First-principles data

[r2SCAN meta-GGA] NbO2 [C2/m]: mass density = 5.11 g/cm3, formation energy with respect to competing phases = 47 meV per atom, cohesive energy of the solid = 6.78 eV per atom, total DOS at the Fermi energy = 0.14 per eV per atom; vs lab value: NbO2 (I41/a): density 5.9 g/cm³ (X-ray); NbO2 (tetragonal, I41/a): cohesive energy 6.9272 eV per atom (0 K)